Simulation summary

PBEsol predicts that SnGe4Se4Te (R3m) has a C33 of 56.31 GPa, a C44 of 35.22 GPa, a VRH Poisson's ratio of 0.238, a longitudinal sound velocity v_l (polycrystalline) of 3.793 km/s, a transverse acoustic velocity v_T in polycrystalline form of 2.223 km/s and a Debye temperature from elastic wave velocities of 255.8 K.
PBEsol predicts that Ru3PtAl4 (R-3m) has a C33 of 389.9 GPa, a C44 of 126.3 GPa, a VRH Poisson's ratio of 0.258, a longitudinal sound velocity v_l (polycrystalline) of 6.411 km/s, a transverse acoustic velocity v_T in polycrystalline form of 3.660 km/s and a Debye temperature from elastic wave velocities of 511.2 K.